Computed values

methylated amorphous SiO2 (a model of SiOCH), with 2.8 Si-CH3 and 1.4 OH per nm², reaction O-H* + MoO2Cl2 → O-MoO2Cl* + HCl at a full inhibitor layer of trimethoxy(propyl)silane (bound by Si(nPr)(OMe)3 + H* → SiC5H13O2* + CH4O; 0.7 per nm²), 1.45 nm² cell, gas at 10 Pa by transition-state theory on optB88-vdW//r2SCAN+rVV10 (remark: not checked against measurements; one patch of a glass that a learned potential made; the slab may have a lower form; with estimated vibrations) -> Arrhenius activation energy E_a with the adsorbed state as initial state, T = 400 °C 1.03 eV, common logarithm of the forward reaction rate coefficient (per second, from the adsorbed state) at 400 °C 5.5, log10(k_−1/s⁻¹) for the reverse step at 400 °C 7.8, lg(k_des/s⁻¹) for gaseous product desorption, T = 400 °C 13.1, log10 of the reaction probability per surface collision at 400 °C -8.7